Simulation summary

Formula & Space group & Case & Theory & Nearest-neighbor Cr–O distance (2 O atoms) [Å] & Spring constant along the Cr–O axis for each of the 2 nearest O atoms [eV/Å²] & Cr–O distance (3rd to 6th nearest O atoms) [Å] & Cr–O stretching force constant for the 3rd to 6th nearest O atoms [eV/Å²] \\
\hline
rutile SnO2 & P4_2/mnm, #136 & chromium substituting for tin, neutral defect with 2 unpaired electrons & r²SCAN & 1.94 & 2.1 & 1.96 & 3.7 \\